CHfO4 (P21/c, No. 14), treated as non-magnetic
functional: r²SCAN+rVV10
volume: 12 Å³/atom

AsCCr3 (Cmcm, No. 63)
functional: DFT (PBEsol)
density: 7.39 g/cm³
energy above competing phases: 62 meV/atom
states at Fermi level: 0.81 per eV per atom

Mg3O5V2 (Immm, No. 71)
functional: r²SCAN+U
bulk modulus: 174 GPa

orthorhombic cesium tin tribromide (Pnma, No. 62)
functional: r2SCAN meta-GGA
volume: 39 Å³/atom